germanium(100)/triiron silicide interface by r²SCAN with HSE06 band edges → electron barrier 0.497 eV, hole barrier 0.155 eV
WAg2Se4 bilayer by r²SCAN+rVV10 → normal stiffness 45.8 GPa/nm, shear stiffness 26.2 GPa/nm, gap between the layers' outermost nuclei 2.24 Å
R-3m LiCoO2(0001) on P42/mnm SnO2(101) by r²SCAN+rVV10 → work of separation 1.35 J/m², shortest distance across 1.87 Å, interface dipole -3.07 eV
Fm-3m BaTe(100) on Fm-3m CaO(100) by r²SCAN+rVV10 with HSE06 band edges → valence offset (film less substrate) 1.65 eV, conduction offset (film less substrate) -1.62 eV
R-3m Bi2Te2Se(0001) on Fd-3m Si(111) by r²SCAN+rVV10 → shortest distance across 2.60 Å
orthorhombic magnesium heptaboride (001)/hexagonal tungsten diselenide (0001) heterointerface by r²SCAN+rVV10 with HSE06 band edges → valence offset (film less substrate) -0.0825 eV, conduction offset (film less substrate) 0.655 eV
trigonal tantalum hemicarbide (01-11) on hexagonal ruthenium(0001), lattice match 2 by r²SCAN+rVV10 → work of separation 4.58 J/m², shortest distance across 2.28 Å, contact potential -0.621 eV
Mo0.5W0.5Se2 on PbI2 by HSE06 with r²SCAN's spin-orbit shift → calculated lower sheet's gap 2.54 eV, calculated upper sheet's gap 1.76 eV
orthorhombic germanium selenide (100) on titanium dioxide (100) (P42/mnm) by r²SCAN+rVV10 → work of separation 0.272 J/m², shortest distance across 2.83 Å, interface dipole -0.386 eV
cubic PrCd(111) on cubic platinum(111) by r²SCAN+rVV10 → work of separation 3.85 J/m², shortest distance across 2.79 Å, contact potential -3.25 eV
gallium arsenide–AlGaAs (25% Al) heterointerface, (001) orientation, at the in-plane lattice constant of GaAs by HSE06 with spin–orbit coupling → electron barrier from the first layer into the second 0.174 eV, hole barrier from the first layer into the second 0.146 eV, calculated first layer's gap 1.30 eV, calculated second layer's gap 1.62 eV; vs observed: the interface of Al0.25Ga0.75As with GaAs: valence band offset 90 meV (GaAs's edge is the higher, superlattice, extrapolated to zero pressure, low temperature, photoluminescence under pressure); the interface of GaAs with Al0.25Ga0.75As: conduction band offset 0.2 eV (in size, approximate composition)
tetragonal CdZnTe2(100) [zincblende (110)] on tetragonal magnesium fluoride (110) by r²SCAN+rVV10 → work of separation 0.580 J/m², shortest distance across 2.39 Å, interface dipole -0.418 eV
cubic zinc aluminate (100)/cubic germanium(100) heterointerface, lattice match 2 by r²SCAN+rVV10 with HSE06 band edges → valence offset (film less substrate) -3.43 eV, conduction offset (film less substrate) 1.94 eV
P3121 Te(10-10) on Fm-3m MgO(100) by r²SCAN+rVV10 → work of separation 0.351 J/m², shortest distance across 3.01 Å, interface dipole 0.376 eV
tetragonal barium calcium tungstate (110) on monoclinic gallium oxide (100) by r²SCAN+rVV10 → work of separation 1.51 J/m², shortest distance across 2.03 Å, interface dipole -1.69 eV
PtSSe/MoTeS bilayer by r²SCAN+rVV10 → binding energy 16.5 meV/Å², spacing 3.39 Å, interface dipole -0.132 eV
cubic aluminum(111) on cubic NiMnSb(111) by r²SCAN+rVV10 → work of separation 2.47 J/m², shortest distance across 2.49 Å, contact potential 0.193 eV
cubic gold(100) on cubic scandium nitride (100) by r²SCAN+rVV10 (remark: this method failed a lab check: work of separation) → work of separation 1.27 J/m²
P4/nmm ZrSiS(001) on P-3m1 Ge2As2Te5(0001) by r²SCAN+rVV10 with HSE06 band edges (remark: this method failed a lab check: a barrier's change between two metals on one substrate) → electron barrier 0.320 eV, hole barrier 0.132 eV
tetragonal lanthanum fluorosulfide (001) on cubic gallium phosphide (100), lattice match 2 by r²SCAN+rVV10 → work of separation 0.899 J/m², shortest distance across 2.61 Å, interface dipole -0.245 eV
hexagonal InGaO3(10-12)/tetragonal Na2HgO2(001) heterointerface by r²SCAN+rVV10 with HSE06 band edges → valence offset (film less substrate) -2.71 eV, conduction offset (film less substrate) -2.21 eV
tetragonal CuBSe2(101)/tetragonal zirconia(100) heterointerface by r²SCAN+rVV10 with HSE06 band edges → valence offset (film less substrate) 2.96 eV, conduction offset (film less substrate) -0.388 eV
Fm-3m TiC(100) on Pm-3m HfRu(100) by r²SCAN+rVV10 → work of separation 3.26 J/m², shortest distance across 2.33 Å, contact potential 0.152 eV
cubic cesium auride (110)/rhombohedral zinc metatitanate (10-14) heterointerface by r²SCAN+rVV10 with HSE06 band edges → valence offset (film less substrate) 2.69 eV, conduction offset (film less substrate) -1.00 eV
Fm-3m Cu(111) on P-3m1 Nd2O2S(0001) by r²SCAN+rVV10 with HSE06 band edges (remark: this method failed a lab check: a barrier's change between two metals on one substrate; 4f levels left out) → electron barrier 1.55 eV, hole barrier 2.34 eV
trigonal silver subfluoride (10-10) contact to rhombohedral copper gallium oxide (01-12) by r²SCAN+rVV10 with HSE06 band edges (remark: this method failed a lab check: a barrier's change between two metals on one substrate) → electron barrier 1.55 eV, hole barrier 0.894 eV
tetragonal manganese(II) fluoride (100)/cubic tin telluride (100) heterointerface by r²SCAN+rVV10 with HSE06 band edges → valence offset (film less substrate) -2.84 eV, conduction offset (film less substrate) 1.72 eV
Pnma Ca2GeO4(101) on P-4m2 HgCdTe2(001) [zincblende (100)] by r²SCAN+rVV10 with HSE06 band edges → valence offset (film less substrate) -1.96 eV, conduction offset (film less substrate) 3.06 eV
orthorhombic red lead (100) on rhombohedral aluminum fluoride (10-14) by r²SCAN+rVV10 → work of separation 0.960 J/m², shortest distance across 1.86 Å, interface dipole -2.92 eV
cubic germanium(110)/orthorhombic Sr2SnS4(010) heterointerface by r²SCAN+rVV10 with HSE06 band edges → valence offset (film less substrate) 1.67 eV, conduction offset (film less substrate) -1.24 eV
Pm-3m NbRh3(110) on I41/a CaZnF4(101), fit 2 by r²SCAN+rVV10 → shortest distance across 1.95 Å, interface dipole 0.0579 eV
cubic silver(100) on cubic germanium telluride (100) by r²SCAN+rVV10 (remark: this method failed a lab check: work of separation) → work of separation 1.17 J/m²